Relaxed structures from a DFT study of the Ga vacancy at the Ga core of the Lomer edge dislocation in GaP (F-43m)

They can include metastable forms and reference structures, such as a clean host or a free molecule. Learned potentials proposed many of the starting structures, and made any amorphous part.

The defect in the dipole's cell (Ga279P280, charge +1), relaxed in r2SCAN:
559
Lattice="19.1433 -19.3605 -1.9294 19.1434 19.3605 1.9258 0 0 15.4207" pbc="T T T"
P 17.71 -4.76 -0.055
Ga 19.175 -17.296 -0.001
P 17.372 -15.862 -0.002
P 21.189 -15.913 -0.002
Ga 19.664 -11.761 -0.003
Ga 23.498 -11.793 -0.002
Ga 15.921 -11.664 -0.003
Ga 12.159 -11.502 -0.003
P 21.599 -10.379 -0.004
P 25.494 -10.445 -0.002
P 10.211 -10.26 -0.002
P 14.091 -10.25 -0.004
P 17.828 -10.324 -0.005
Ga 8.298 -6.438 0.004
Ga 12.143 -6.418 -0.001
Ga 15.931 -6.26 -0.027
Ga 19.612 -6.198 -0.008
Ga 23.469 -6.209 0.001
Ga 27.39 -6.121 0
Ga 31.33 -6.122 -0.002
P 10.215 -5.175 0.009
P 6.466 -5.04 0.013
P 13.978 -5.019 0.006
P 21.499 -4.833 0.006
P 25.374 -4.774 0.002
P 33.357 -4.771 -0.002
P 29.362 -4.653 -0.002
Ga 11.432 -1.144 0.049
Ga 5.319 -0.782 0.013
Ga 15.138 -0.765 -0.002
Ga 18.991 -0.754 -0.037
Ga 1.469 -0.713 0.003
Ga 22.846 -0.686 -0.006
Ga 35.875 -0.668 -0.002
Ga 26.79 -0.579 -0.002
Ga 31.926 -0.574 -0.002
Ga 9.014 -1.14 0.053
P 18.794 -18.643 1.926
Ga 17.591 -14.5 1.926
Ga 21.401 -14.542 1.926
P 23.409 -13.193 1.925
P 19.548 -13.13 1.925
P 15.844 -12.986 1.926
Ga 10.216 -8.972 1.927
Ga 17.836 -8.983 1.922
Ga 21.606 -8.987 1.923
Ga 25.492 -9.016 1.927
Ga 29.353 -9.017 1.926
Ga 14.094 -8.947 1.916
P 8.268 -7.728 1.93
P 12.151 -7.703 1.927
P 15.971 -7.59 1.908
P 19.698 -7.576 1.92
P 23.542 -7.612 1.927
P 27.424 -7.556 1.927
Ga 10.214 -3.882 1.934
Ga 6.575 -3.714 1.933
Ga 13.865 -3.702 1.93
Ga 17.491 -3.472 1.916
Ga 21.301 -3.455 1.925
Ga 25.234 -3.374 1.926
Ga 33.485 -3.372 1.925
Ga 29.356 -3.222 1.925
P 8.457 -2.432 1.934
P 11.971 -2.434 1.935
P 4.919 -2.128 1.931
P 15.515 -2.116 1.922
P 19.305 -2.061 1.929
P 23.159 -2.036 1.929
P 35.565 -2.032 1.925
P 27.163 -1.928 1.926
P 31.559 -1.926 1.925
Ga 7.872 1.86 1.94
Ga 12.566 1.852 1.936
Ga 3.891 2.024 1.931
Ga 16.542 2.003 1.909
Ga 20.392 2.052 1.932
Ga 24.183 2.106 1.924
Ga 34.535 2.123 1.925
Ga 27.71 2.575 1.926
Ga 31.009 2.576 1.925
P 10.207 3.002 1.93
P 5.995 3.341 1.929
P 14.429 3.341 1.926
P 18.38 3.438 1.928
P 22.2 3.479 1.926
P 25.763 3.764 1.926
P 32.952 3.775 1.925
P 29.36 4.124 1.926
Ga 8.269 7.438 1.932
Ga 12.14 7.438 1.936
Ga 16.066 7.549 1.925
Ga 19.903 7.566 1.921
Ga 23.635 7.649 1.91
Ga 27.415 7.841 1.922
P 10.207 8.9 1.932
P 14.071 8.907 1.928
P 17.971 8.96 1.925
P 21.74 9.006 1.922
P 25.47 9.069 1.919
Ga 23.683 13.033 1.928
Ga 16.114 13.147 1.927
Ga 19.965 13.125 1.928
P 18.098 14.529 1.927
P 21.905 14.51 1.931
Ga 19.175 -17.296 3.853
P 17.372 -15.862 3.853
P 21.189 -15.912 3.853
Ga 19.662 -11.76 3.853
Ga 23.497 -11.793 3.852
Ga 15.918 -11.66 3.854
Ga 12.165 -11.493 3.855
P 21.596 -10.378 3.852
P 25.496 -10.45 3.851
P 10.213 -10.258 3.857
P 17.826 -10.322 3.853
P 14.096 -10.235 3.853
Ga 8.294 -6.429 3.854
Ga 12.133 -6.411 3.854
Ga 15.892 -6.297 3.852
Ga 19.606 -6.215 3.852
Ga 23.462 -6.207 3.852
Ga 27.386 -6.12 3.853
Ga 31.329 -6.122 3.853
P 10.208 -5.172 3.854
P 6.464 -5.03 3.855
P 13.965 -5.017 3.854
P 17.672 -4.828 3.851
P 21.483 -4.828 3.852
P 25.366 -4.769 3.853
P 33.356 -4.771 3.853
P 29.36 -4.653 3.853
Ga 9.007 -1.175 3.854
Ga 11.428 -1.176 3.855
Ga 5.327 -0.781 3.855
Ga 15.114 -0.782 3.854
Ga 1.471 -0.712 3.855
Ga 18.959 -0.711 3.852
Ga 22.841 -0.676 3.855
Ga 35.876 -0.668 3.852
Ga 26.791 -0.577 3.854
Ga 31.927 -0.574 3.853
P 7.432 0.523 3.855
P 12.999 0.521 3.854
P 3.524 0.672 3.855
P 16.908 0.677 3.854
P 20.782 0.712 3.857
P 24.668 0.78 3.855
P 34.054 0.79 3.852
P 28.241 1.294 3.853
P 30.481 1.297 3.853
Ga 10.209 4.475 3.854
Ga 6.157 4.732 3.855
Ga 14.265 4.719 3.855
Ga 18.163 4.799 3.856
Ga 21.978 4.838 3.856
Ga 25.666 5.083 3.854
Ga 33.052 5.098 3.852
Ga 29.364 5.371 3.854
P 8.25 5.984 3.854
P 12.169 5.981 3.855
P 16.156 6.157 3.855
P 20.02 6.209 3.855
P 23.725 6.351 3.855
P 27.424 6.567 3.854
P 31.296 6.582 3.854
Ga 14.079 10.338 3.855
Ga 17.964 10.347 3.855
Ga 21.736 10.342 3.855
Ga 25.48 10.358 3.854
P 16.038 11.743 3.855
P 23.615 11.72 3.856
P 12.149 11.802 3.855
P 19.875 11.756 3.855
Ga 18.276 15.905 3.855
Ga 22.091 15.872 3.856
P 20.279 17.296 3.854
P 18.793 -18.643 5.78
Ga 17.588 -14.5 5.78
Ga 21.399 -14.542 5.779
P 23.407 -13.192 5.78
P 19.546 -13.13 5.78
P 15.841 -12.987 5.781
Ga 10.218 -8.968 5.784
Ga 17.837 -8.983 5.783
Ga 21.607 -8.988 5.781
Ga 25.493 -9.019 5.777
Ga 29.354 -9.021 5.777
Ga 14.095 -8.947 5.79
P 8.274 -7.719 5.782
P 12.152 -7.701 5.782
P 15.971 -7.591 5.796
P 19.698 -7.577 5.784
P 23.543 -7.614 5.776
P 27.425 -7.558 5.778
Ga 10.214 -3.882 5.775
Ga 6.575 -3.714 5.777
Ga 13.865 -3.702 5.777
Ga 17.491 -3.473 5.786
Ga 21.301 -3.456 5.779
Ga 25.233 -3.374 5.781
Ga 33.484 -3.373 5.78
Ga 29.356 -3.222 5.781
P 8.457 -2.431 5.775
P 11.972 -2.435 5.774
P 4.919 -2.128 5.779
P 15.516 -2.116 5.784
P 19.304 -2.062 5.773
P 23.158 -2.037 5.78
P 35.565 -2.032 5.779
P 27.163 -1.928 5.781
P 31.558 -1.926 5.78
Ga 7.872 1.86 5.769
Ga 12.566 1.852 5.773
Ga 3.891 2.024 5.779
Ga 16.542 2.002 5.8
Ga 20.391 2.05 5.783
Ga 24.182 2.106 5.785
Ga 34.535 2.123 5.779
Ga 27.71 2.574 5.78
Ga 31.01 2.576 5.781
P 10.207 3.002 5.779
P 5.995 3.341 5.781
P 14.429 3.341 5.784
P 18.38 3.437 5.783
P 22.199 3.477 5.787
P 25.763 3.764 5.782
P 32.952 3.776 5.78
P 29.36 4.123 5.78
Ga 8.27 7.435 5.777
Ga 12.14 7.438 5.774
Ga 16.066 7.549 5.785
Ga 19.904 7.566 5.789
Ga 23.637 7.65 5.8
Ga 27.416 7.843 5.785
P 10.207 8.898 5.778
P 14.071 8.907 5.781
P 17.971 8.959 5.785
P 21.74 9.006 5.787
P 25.472 9.071 5.791
Ga 23.687 13.041 5.781
Ga 16.114 13.147 5.782
Ga 19.967 13.127 5.782
P 18.097 14.529 5.782
P 21.905 14.513 5.781
Ga 19.172 -17.296 7.707
P 17.369 -15.862 7.708
P 21.188 -15.912 7.708
Ga 19.663 -11.761 7.709
Ga 23.498 -11.794 7.707
Ga 15.92 -11.664 7.71
Ga 12.158 -11.502 7.711
P 21.598 -10.38 7.709
P 25.494 -10.446 7.708
P 10.211 -10.259 7.71
P 14.09 -10.25 7.71
P 17.828 -10.324 7.711
Ga 8.301 -6.432 7.709
Ga 12.144 -6.416 7.71
Ga 15.931 -6.263 7.73
Ga 19.613 -6.199 7.711
Ga 23.47 -6.211 7.702
Ga 27.39 -6.123 7.705
Ga 31.329 -6.123 7.708
P 10.217 -5.171 7.702
P 6.466 -5.037 7.698
P 13.979 -5.018 7.702
P 21.501 -4.836 7.696
P 25.374 -4.775 7.704
P 33.356 -4.771 7.708
P 29.362 -4.653 7.708
Ga 9.015 -1.14 7.657
Ga 11.432 -1.145 7.66
Ga 5.319 -0.782 7.697
Ga 15.138 -0.766 7.708
Ga 18.991 -0.762 7.743
Ga 1.469 -0.713 7.708
Ga 22.845 -0.687 7.716
Ga 35.875 -0.669 7.707
Ga 26.789 -0.579 7.71
Ga 31.926 -0.574 7.708
P 7.423 0.529 7.698
P 13.006 0.535 7.705
P 3.522 0.673 7.708
P 16.921 0.692 7.742
P 20.788 0.703 7.697
P 24.666 0.776 7.711
P 34.053 0.789 7.707
P 28.238 1.293 7.707
P 30.478 1.296 7.708
Ga 10.197 4.493 7.689
Ga 6.154 4.733 7.704
Ga 14.234 4.745 7.696
Ga 18.157 4.782 7.724
Ga 25.654 5.073 7.716
Ga 33.048 5.096 7.709
Ga 29.357 5.368 7.709
P 8.241 5.991 7.705
P 12.15 6.001 7.698
P 16.148 6.152 7.711
P 20.012 6.196 7.719
P 23.692 6.309 7.732
P 27.414 6.56 7.712
P 31.291 6.58 7.707
Ga 14.077 10.336 7.71
Ga 17.961 10.349 7.712
Ga 21.735 10.348 7.713
Ga 25.487 10.372 7.713
P 16.035 11.743 7.71
P 23.615 11.724 7.708
P 12.148 11.802 7.709
P 19.872 11.759 7.71
Ga 18.275 15.905 7.709
Ga 22.091 15.873 7.707
P 20.278 17.296 7.708
P 17.709 -4.765 7.754
Ga 21.939 4.773 7.751
P 18.79 -18.642 9.636
Ga 17.589 -14.502 9.636
Ga 21.4 -14.543 9.636
P 23.408 -13.194 9.636
P 19.547 -13.132 9.636
P 15.841 -12.989 9.636
Ga 10.218 -8.973 9.638
Ga 14.097 -8.956 9.637
Ga 17.845 -8.981 9.639
Ga 21.61 -8.985 9.635
Ga 25.49 -9.013 9.636
Ga 29.353 -9.02 9.635
P 8.272 -7.724 9.634
P 12.156 -7.708 9.634
P 15.971 -7.6 9.642
P 19.706 -7.573 9.638
P 23.542 -7.605 9.637
P 27.425 -7.557 9.635
Ga 6.55 -3.747 9.627
Ga 13.927 -3.72 9.627
Ga 21.293 -3.438 9.602
Ga 25.245 -3.381 9.632
Ga 33.485 -3.373 9.635
Ga 29.358 -3.221 9.636
P 8.482 -2.471 9.56
P 11.977 -2.471 9.561
P 4.922 -2.132 9.626
P 15.54 -2.092 9.646
P 23.186 -2.063 9.627
P 35.566 -2.032 9.635
P 27.168 -1.93 9.635
P 31.56 -1.927 9.635
Ga 7.885 1.877 9.591
Ga 12.5 1.885 9.59
Ga 3.892 2.027 9.628
Ga 34.53 2.123 9.634
Ga 27.693 2.569 9.634
Ga 30.998 2.574 9.638
P 10.185 3.029 9.623
P 5.998 3.343 9.636
P 14.351 3.382 9.62
P 18.344 3.404 9.64
P 25.736 3.745 9.64
P 32.943 3.773 9.636
P 29.345 4.119 9.635
Ga 8.268 7.438 9.634
Ga 12.136 7.438 9.632
Ga 16.061 7.544 9.641
Ga 19.899 7.566 9.643
Ga 23.637 7.656 9.643
Ga 27.413 7.842 9.638
P 10.205 8.9 9.635
P 14.068 8.905 9.637
P 17.966 8.959 9.639
P 21.736 9.007 9.639
P 25.472 9.074 9.637
Ga 23.683 13.036 9.636
Ga 16.112 13.147 9.637
Ga 19.964 13.127 9.636
P 18.096 14.53 9.636
P 21.904 14.512 9.633
Ga 10.231 -3.942 9.655
Ga 17.597 -3.338 9.7
P 19.449 -1.922 9.742
Ga 20.283 1.869 9.712
Ga 16.429 2.047 9.68
Ga 24.151 2.083 9.65
P 22.11 3.361 9.69
Ga 19.173 -17.296 11.565
P 17.369 -15.863 11.564
P 21.189 -15.912 11.564
Ga 19.666 -11.762 11.563
Ga 23.498 -11.793 11.563
Ga 15.921 -11.664 11.563
Ga 12.159 -11.503 11.563
P 21.599 -10.378 11.563
P 25.494 -10.446 11.564
P 10.211 -10.262 11.564
P 14.09 -10.25 11.563
P 17.829 -10.326 11.563
Ga 8.286 -6.451 11.565
Ga 12.161 -6.433 11.564
Ga 15.926 -6.27 11.563
Ga 19.635 -6.192 11.563
Ga 23.456 -6.192 11.563
Ga 27.388 -6.121 11.564
Ga 31.329 -6.122 11.563
P 10.218 -5.208 11.565
P 6.468 -5.034 11.566
P 13.978 -5.012 11.564
P 17.709 -4.79 11.561
P 21.5 -4.799 11.562
P 25.375 -4.773 11.563
P 33.357 -4.771 11.563
P 29.362 -4.653 11.563
Ga 8.441 -1.414 11.566
Ga 11.986 -1.401 11.566
Ga 5.253 -0.808 11.566
Ga 1.458 -0.718 11.566
Ga 15.217 -0.716 11.563
Ga 22.771 -0.743 11.566
Ga 35.872 -0.669 11.562
Ga 26.765 -0.586 11.564
Ga 31.922 -0.575 11.563
P 20.51 0.28 11.575
P 7.416 0.591 11.566
P 12.94 0.622 11.565
P 3.507 0.688 11.566
P 24.605 0.74 11.565
P 16.902 0.791 11.565
P 34.049 0.789 11.562
P 28.22 1.288 11.562
P 30.464 1.289 11.563
Ga 10.193 4.493 11.565
Ga 6.156 4.733 11.565
Ga 14.224 4.741 11.565
Ga 18.153 4.77 11.566
Ga 21.947 4.793 11.565
Ga 25.652 5.072 11.564
Ga 33.048 5.095 11.563
Ga 29.353 5.365 11.563
P 8.24 5.993 11.565
P 12.144 6.002 11.565
P 16.144 6.145 11.565
P 20.005 6.194 11.565
P 23.698 6.32 11.564
P 27.412 6.559 11.563
P 31.287 6.574 11.562
Ga 14.075 10.336 11.565
Ga 17.96 10.349 11.565
Ga 21.732 10.348 11.565
Ga 25.483 10.368 11.563
P 16.034 11.743 11.565
P 23.614 11.724 11.564
P 12.148 11.802 11.565
P 19.871 11.76 11.564
Ga 18.275 15.903 11.564
Ga 22.085 15.863 11.56
P 20.28 17.296 11.562
Ga 17.596 -3.332 13.416
P 19.452 -1.911 13.381
Ga 20.288 1.875 13.426
Ga 16.429 2.048 13.449
P 22.112 3.365 13.444
P 18.794 -18.643 13.492
Ga 17.589 -14.502 13.491
Ga 21.4 -14.543 13.493
P 23.408 -13.192 13.491
P 19.547 -13.131 13.49
P 15.841 -12.989 13.49
Ga 10.218 -8.973 13.491
Ga 14.097 -8.956 13.49
Ga 17.845 -8.982 13.488
Ga 21.61 -8.985 13.491
Ga 25.491 -9.013 13.491
Ga 29.353 -9.019 13.494
P 8.272 -7.725 13.496
P 12.156 -7.708 13.495
P 15.971 -7.6 13.484
P 19.706 -7.573 13.487
P 23.542 -7.605 13.489
P 27.425 -7.556 13.492
Ga 10.229 -3.945 13.477
Ga 6.549 -3.748 13.505
Ga 13.926 -3.72 13.501
Ga 21.296 -3.436 13.519
Ga 25.247 -3.381 13.495
Ga 33.486 -3.373 13.491
Ga 29.359 -3.22 13.49
P 4.922 -2.133 13.506
P 15.539 -2.091 13.48
P 23.19 -2.062 13.503
P 35.567 -2.032 13.491
P 27.169 -1.93 13.492
P 31.561 -1.927 13.491
Ga 7.885 1.877 13.54
Ga 12.501 1.886 13.539
Ga 3.892 2.027 13.503
Ga 24.151 2.083 13.479
Ga 34.53 2.122 13.49
Ga 27.693 2.567 13.491
Ga 30.998 2.574 13.488
P 10.185 3.029 13.507
P 5.998 3.343 13.494
P 14.352 3.383 13.51
P 18.345 3.405 13.492
P 25.736 3.745 13.487
P 32.943 3.772 13.489
P 29.344 4.117 13.49
Ga 8.268 7.438 13.496
Ga 12.135 7.439 13.498
Ga 16.061 7.544 13.49
Ga 19.898 7.566 13.487
Ga 23.637 7.656 13.486
Ga 27.413 7.841 13.49
P 10.204 8.9 13.495
P 14.068 8.906 13.493
P 17.965 8.958 13.491
P 21.736 9.006 13.49
P 25.472 9.075 13.489
Ga 23.681 13.035 13.491
Ga 16.112 13.147 13.492
Ga 19.964 13.126 13.492
P 18.097 14.53 13.492
P 21.905 14.513 13.492
P 8.482 -2.472 13.571
P 11.975 -2.472 13.57
P 7.423 0.529 15.432
P 13.006 0.535 15.424
P 3.522 0.673 15.423
P 16.921 0.693 15.387
P 20.791 0.706 15.439
P 24.667 0.777 15.419
P 34.053 0.789 15.418
P 28.238 1.293 15.42
P 30.478 1.296 15.418
Ga 10.197 4.494 15.441
Ga 6.154 4.733 15.426
Ga 14.233 4.746 15.435
Ga 18.157 4.783 15.407
Ga 21.939 4.775 15.381
Ga 25.653 5.072 15.412
Ga 33.048 5.095 15.416
Ga 29.355 5.365 15.416
P 8.241 5.992 15.425
P 12.15 6.002 15.433
P 16.148 6.152 15.42
P 20.012 6.196 15.412
P 23.693 6.31 15.397
P 27.413 6.559 15.415
P 31.288 6.575 15.416
Ga 14.076 10.336 15.421
Ga 17.961 10.348 15.418
Ga 21.733 10.346 15.416
Ga 25.484 10.367 15.417
P 16.035 11.743 15.42
P 23.614 11.723 15.419
P 12.149 11.802 15.421
P 19.872 11.759 15.419
Ga 18.275 15.903 15.42
Ga 22.085 15.862 15.424
P 20.281 17.295 15.421
